With r²SCAN, we obtain for ZrNb3C4 (space group R-3m) a shear modulus of 205 GPa and a Young's modulus of 498 GPa.